Computed values

trigonal Ti$_{2}$Mn$_{2}$FeSn (space group P-3m1) by r²SCAN → formation energy per atom -0.17 eV/atom
NaMn3V4O12 (space group Im-3) by r2SCAN+U → formation energy per atom -2.33 eV/atom